DFT results

At the r²SCAN level, NaZn5 (P6/mmm) shows a spectral position of the reflectivity minimum of 600 nm and a reflectivity at the dip of 63 %.
At the r²SCAN level, Sc8As3SeS4 (R-3m) shows a spectral position of the reflectivity minimum of 680 nm and a reflectivity at the dip of 19 %.
According to r²SCAN, SrLaNi2Ge4 (Amm2) has a spectral position of the reflectivity minimum of 460 nm and a reflectivity at the dip of 40 %.
At the r²SCAN level, YScIn (I4mm) shows a spectral position of the reflectivity minimum of 530 nm and a reflectivity at the dip of 47 %.
According to r²SCAN, Ca6In5Sn (Cmmm) has a spectral position of the reflectivity minimum of 480 nm and a reflectivity at the dip of 50 %.
According to r²SCAN, Ca4PdAl3 (Pmm2) has a spectral position of the reflectivity minimum of 520 nm and a reflectivity at the dip of 57 %.
At the r²SCAN+rVV10 level, Cs3Ag2CaBr9 (P-3m1) shows a spectral position of the reflectivity minimum of 520 nm and a reflectivity at the dip of 0.0 %.
According to r²SCAN, Y3Sc2Mg (P4/mmm) has a spectral position of the reflectivity minimum of 630 nm and a reflectivity at the dip of 46 %.
At the r²SCAN level, YScZn2 (P4/mmm) shows a spectral position of the reflectivity minimum of 410 nm and a reflectivity at the dip of 45 %.
According to r²SCAN+rVV10, InSn2Se4 (I-42d) has a spectral position of the reflectivity minimum of 460 nm and a reflectivity at the dip of 32 %.
According to r²SCAN, Fe4Ni5 (I4/mmm) has a spectral position of the reflectivity minimum of 740 nm and a reflectivity at the dip of 59 %.
At the r²SCAN level, Ca2Mg5P3N2 (I4/mmm) shows a spectral position of the reflectivity minimum of 750 nm and a reflectivity at the dip of 9 %.